Simulation summary

Crystal, Space group, Functional, Remark, Result
YSc4InN6, P3m1, PBEsol, without LO-TO splitting, top zone-centre optical mode 620 cm-1
Ti2NbC, C2/m, HSE06, -, N(E) within ~0.2 eV of E_F 0.630 states/eV per atom; avg. Fermi velocity v_F 3.824 10⁵ m/s